According to MACE-MPA-0+D3(BJ) (machine-learned potential), K2Na2TiTe4 (C222, orthorhombic) (-1% biaxial strain in the (100) plane) has an energy difference ΔE with respect to the unstrained lattice of 0.595 meV atom⁻¹ and a ⟨σ_∥⟩ (tension positive) of -0.266 GPa.

According to rigid-ion Morse (force field), tetragonal barium metatitanate (P4mm, tetragonal) (-2.4% biaxial strain in the (110) plane, other dimensions held) (remark: doubtful) has an energy difference ΔE with respect to the unstrained lattice of 19.73 meV atom⁻¹ and a ⟨σ_∥⟩ (tension positive) of -10.89 GPa.

According to r²SCAN, Al2PSb (R3m, rhombohedral) (+2.4% biaxial strain in the (0001) plane, other dimensions held) has an energy difference ΔE with respect to the unstrained lattice of 13.99 meV atom⁻¹ and a ⟨σ_∥⟩ (tension positive) of 3.592 GPa.

At the vdW-DF level, NiAs-type AuSn (+2.4% biaxial strain in the (0001) plane) (remark: doubtful) shows an energy difference ΔE with respect to the unstrained lattice of 7.517 meV atom⁻¹.

At the r2SCAN+rVV10 level, YTeH (P-6m2, hexagonal) (-3.6% uniaxial strain along [0001], other dimensions held) shows an energy difference ΔE with respect to the unstrained lattice of 13.12 meV atom⁻¹ and an applied uniaxial stress (σ > 0 for tension) of -6.086 GPa.

According to PBEsol, LaYTl2S4 (P2/m) (+1.6% biaxial strain in the (001) plane) has an energy difference ΔE with respect to the unstrained lattice of 3.483 meV atom⁻¹ and a ⟨σ_∥⟩ (tension positive) of 1.295 GPa.

According to LDA, half-Heusler TaFeSb (F-43m, cubic) (+2.4% biaxial strain in the (111) plane) has an energy difference ΔE with respect to the unstrained lattice of 18.41 meV atom⁻¹ and a ⟨σ_∥⟩ (tension positive) of 7.356 GPa.

According to r²SCAN, ScInW2N6 (Pm) (-2% biaxial strain in the (100) plane) has an energy difference ΔE with respect to the unstrained lattice of 7.955 meV atom⁻¹ and a ⟨σ_∥⟩ (tension positive) of -4.489 GPa.

According to r2SCAN+D3(BJ), Mg2BrI3 (Pm, monoclinic) (+3% uniaxial strain along [010], other dimensions held) has an energy difference ΔE with respect to the unstrained lattice of 4.435 meV atom⁻¹ and an applied uniaxial stress (σ > 0 for tension) of 1.394 GPa.

At the GFN1-xTB (tight binding) level, gamma-Si3N4 (Fd-3m) (+1.5% uniaxial strain along [111]) shows an energy difference ΔE with respect to the unstrained lattice of 3.005 meV atom⁻¹ and an applied uniaxial stress (σ > 0 for tension) of 7.082 GPa.

At the PET-OMat-S+D3(BJ) (machine-learned potential) level, CuGa3As2Te2 (P-4m2, tetragonal) (+1% biaxial strain in the (110) plane) shows an energy difference ΔE with respect to the unstrained lattice of 1.269 meV atom⁻¹ and a ⟨σ_∥⟩ (tension positive) of 0.826 GPa.

At the SevenNet-l3i5+D3(BJ) (machine-learned potential) level, Sb2Se2Te (R3m) (+2.4% uniaxial strain along [1-100], other dimensions held) shows an energy difference ΔE with respect to the unstrained lattice of 3.436 meV atom⁻¹ and an applied uniaxial stress (σ > 0 for tension) of 1.594 GPa.

At the r²SCAN level, SrCa4O5 (C2/m, monoclinic) (+1.6% biaxial strain in the (001) plane, other dimensions held) (remark: doubtful: two programs disagree under PBEsol) shows an energy difference ΔE with respect to the unstrained lattice of 5.984 meV atom⁻¹.

According to HSE06, NbRu2Al (Fm-3m, cubic) (+1.5% biaxial strain in the (001) plane, other dimensions held) has an energy difference ΔE with respect to the unstrained lattice of 12.16 meV atom⁻¹ and a ⟨σ_∥⟩ (tension positive) of 8.737 GPa.

According to r²SCAN, LiLa2AuO2Te2 (P-4m2, tetragonal) (+0.75% biaxial strain in the (001) plane) has an energy difference ΔE with respect to the unstrained lattice of 0.911 meV atom⁻¹ and a ⟨σ_∥⟩ (tension positive) of 0.885 GPa.

According to PBEsol, ScAlN2 (C2/m, monoclinic) (-1% uniaxial strain along [100]) has an energy difference ΔE with respect to the unstrained lattice of 1.479 meV atom⁻¹ and an applied uniaxial stress (σ > 0 for tension) of -4.611 GPa.

At the PET-OMAD-S (machine-learned potential) level, B2 TiRu (+2.25% shear strain between [001] and [110]) shows an energy difference ΔE with respect to the unstrained lattice of 1.891 meV atom⁻¹ and a shear stress of 1.895 GPa.

According to LDA, AlSiS (R-3m, rhombohedral) (-0.75% biaxial strain in the (0001) plane) has an energy difference ΔE with respect to the unstrained lattice of 1.076 meV atom⁻¹ and a ⟨σ_∥⟩ (tension positive) of -1.120 GPa.

According to PBEsol, Rb3CdH5 (I4/mcm, tetragonal) (+2.4% biaxial strain in the (001) plane) has an energy difference ΔE with respect to the unstrained lattice of 1.725 meV atom⁻¹ and a ⟨σ_∥⟩ (tension positive) of 0.538 GPa.

According to SG4, ZrGeO4 (zirconium orthogermanate) (Cmmm, orthorhombic) (+0.75% biaxial strain in the (001) plane) has an energy difference ΔE with respect to the unstrained lattice of 1.213 meV atom⁻¹ and a ⟨σ_∥⟩ (tension positive) of 2.668 GPa.

At the r²SCAN level, ScGaAl2N4 (P3m1) (-0.5% uniaxial strain along [0001]) shows an energy difference ΔE with respect to the unstrained lattice of 0.282 meV atom⁻¹ and an applied uniaxial stress (σ > 0 for tension) of -1.298 GPa.

According to PBEsol, zinc blende beryllium monosulfide (F-43m, cubic) (+1.5% biaxial strain in the (110) plane, other dimensions held) has an energy difference ΔE with respect to the unstrained lattice of 4.249 meV atom⁻¹ and a ⟨σ_∥⟩ (tension positive) of 3.455 GPa.

According to PET-OMat-S (machine-learned potential), Al5PBi2Sb2 (R3m) (+0.8% biaxial strain in the (0001) plane) has an energy difference ΔE with respect to the unstrained lattice of 1.274 meV atom⁻¹ and a ⟨σ_∥⟩ (tension positive) of 0.837 GPa.

According to PBEsol, GaAlPSb (Pmm2, orthorhombic) (+1% biaxial strain in the (010) plane) has an energy difference ΔE with respect to the unstrained lattice of 1.946 meV atom⁻¹ and a ⟨σ_∥⟩ (tension positive) of 1.333 GPa.

At the Stillinger-Weber (force field) level, CdHgZn2Se4 (P3m1) (+4.5% shear strain between [11-20] and [1-100]) shows an energy difference ΔE with respect to the unstrained lattice of 4.812 meV atom⁻¹ and a shear stress of 1.345 GPa.

At the r2SCAN+D3(BJ) level, SrPtTeO6 (P312, trigonal) (-4.5% biaxial strain in the (0001) plane, other dimensions held) shows an energy difference ΔE with respect to the unstrained lattice of 68.77 meV atom⁻¹ and a ⟨σ_∥⟩ (tension positive) of -19.00 GPa.

According to MACE-MPA-0 (machine-learned potential), WAlO4 (Cmmm, orthorhombic) (+3.6% biaxial strain in the (010) plane) (remark: doubtful: it relaxed to a cell whose proportions differ from the given one's by over 8%) has an energy difference ΔE with respect to the unstrained lattice of 31.65 meV atom⁻¹ and a ⟨σ_∥⟩ (tension positive) of 12.72 GPa.

According to HISS, Tl2Au2Se3S (Amm2, orthorhombic) (+2.4% uniaxial strain along [010]) has an energy difference ΔE with respect to the unstrained lattice of 1.313 meV atom⁻¹ and an applied uniaxial stress (σ > 0 for tension) of 0.643 GPa.

At the MACE-MPA-0 (machine-learned potential) level, ZnSnP2 (zinc tin diphosphide) (P-4m2, tetragonal) (-1% biaxial strain in the (001) plane) shows an energy difference ΔE with respect to the unstrained lattice of 1.491 meV atom⁻¹ and a ⟨σ_∥⟩ (tension positive) of -1.024 GPa.

According to GFN1-xTB (tight binding), GeSi5 (I-4m2, tetragonal) (-0.8% uniaxial strain along [001]) has an energy difference ΔE with respect to the unstrained lattice of 0.375 meV atom⁻¹ and an applied uniaxial stress (σ > 0 for tension) of -0.669 GPa.

At the r²SCAN level, LuSb2O4Cl (P4/mmm) (+1.6% biaxial strain in the (100) plane) shows an energy difference ΔE with respect to the unstrained lattice of 3.058 meV atom⁻¹ and a ⟨σ_∥⟩ (tension positive) of 1.955 GPa.

At the PET-OMAD-S (machine-learned potential) level, WPd3 (I4/mmm, tetragonal) (-1% uniaxial strain along [110]) shows an energy difference ΔE with respect to the unstrained lattice of 1.238 meV atom⁻¹ and an applied uniaxial stress (σ > 0 for tension) of -2.860 GPa.